LC-ωPBE-D3(BJ)/SMD//B3LYP-D4 gives the aqueous cleavage of the Si-N bond of Si(NH2)3-NH2 (a cluster model of silicon nitride) by water (helped by H2PO4⁻) (3 further explicit waters, etchant at 1 mol/L, associative path) (remark: this method missed its lab check; the change with temperature is unreliable; ωB97M-V's Si-N barriers are far below those from measured etch rates) a common logarithm of the transition-state theory (TST) rate per bond per second in 1 molar etchant at 80 °C of 1.7 and a common logarithm of the transition-state theory (TST) rate per bond per second in 1 molar etchant at 160 °C of 3.8.
DLPNO-CCSD(T)/CBS//B3LYP-D4 plus ωB97M-V/SMD solvation gives Al(OH)2(H2O)–NHAl(OH)2(H2O) + H2O (aqueous Al–N cleavage, AlN cluster model) (hydrolysis pathway, in pure water, 3 extra water molecules treated explicitly) (remark: this method missed its lab check; the change with temperature is unreliable; the metal has fewer neighbors than in many solids, so may react far more easily than its film; the metal may hold too few waters; ωB97M-V's barriers on metals are below measured ones; forms with a further bridge, which can be much lower, were left out) a log₁₀(k_TST/s⁻¹) per bond (pure H₂O, 80 °C) of 3.0 and a log₁₀(k_TST/s⁻¹) per bond (pure H₂O, 160 °C) of 3.1.